Simulation summary

formula	symmetry	system	method	remark	result
Cr3Si-type Mo3Al	-	point defect Bi_{Mo}, 1 in every 24 substituted	r2SCAN+SOC	-	substitutional energy 4.27 eV
AgGa7	Fm-3m, cubic	point defect H_{i} (q = 0), calculated in a cell of 32 atoms	HSE06 hybrid DFT	doubtful	DOS within ~0.4 eV of EF 0.328 states/eV per atom
Mg7In2	P-31m, trigonal	point defect Mg_{In} (q = 0), 27-atom supercell, In-rich conditions	DFT (PBEsol)	-	formation energy 0.17 eV
Ti2CO	-	film with its surfaces parallel to the (110) planes, thickness ≈ 8 Å, V substituted for the outermost Ti	DFT (PBEsol)	-	DOS within ~0.2 eV of EF 0.508 states/eV per atom; spin polarization near the Fermi level -17.96 %; maximum local spin moment 0.399 μB
Ti3S4Se2	P3m1, trigonal	point defect P_{Se} (site 2 of 2), 1 in every 8 substituted	HSE06+D3(BJ)	-	DOS within ~0.4 eV of EF 0.121 states/eV per atom
IrSbS(010) slab	Pca2_1, orthorhombic	thickness t = 12.0 Å	SevenNet-l3i5 (machine-learned potential)	-	surface formation energy 0.83 J m⁻²
CoPd3Si4	Pm, monoclinic	point defect Ni_{Co}, 1 in every 4 substituted	DFT (PBEsol)	-	DOS within ~0.4 eV of EF 0.271 states/eV per atom
Ca4LuB3O10	Cm, monoclinic	point defect Vac_{O} (q = 0) (site 5 of 6), 36-atom simulation cell, with respect to the elemental phases	DFT (PBEsol)	-	formation energy 6.36 eV